Simulation summary

With PBEsol, we obtain for Cl/Si(111) at −1% strain (remark: counted from the hydrogen-terminated face) a surface stress change of -0.338 N/m.